L12 Pt₃Cr (space group Pm3̄m), Ru at the Cr position (Ru_Cr), sublattice concentration 1/8 by DFT-HSE06 (remark: doubtful) -> total magnetization of the cell 32.56 Bohr magnetons
ordered W₀.₂₅Mo₀.₇₅ (space group Fm3̄m), Fe at the Mo position (Fe_Mo) (next to 4 Mo and 4 W), 4.17% Fe-doped by DFT-r2SCAN (remark: doubtful: the moment doesn't fit the electron count, so bands are partly filled on this k-mesh) -> total magnetization of the cell 3.047 Bohr magnetons, largest on-site spin moment 2.916 Bohr magnetons
CaIn2O4 (space group Cmcm), N substituting for O (next to 2 Ca and 3 In), 1 in 16 by DFT-r2SCAN -> total magnetization of the cell 1 Bohr magnetons, largest on-site spin moment 0.687 Bohr magnetons
GaIn₂N₃ (space group P4̄m2), neutral In vacancy (V_In) (site 2 of 3), calculated in a cell of 48 atoms by r2SCAN+D4 -> total magnetization of the cell 3 Bohr magnetons, largest on-site spin moment 0.714 Bohr magnetons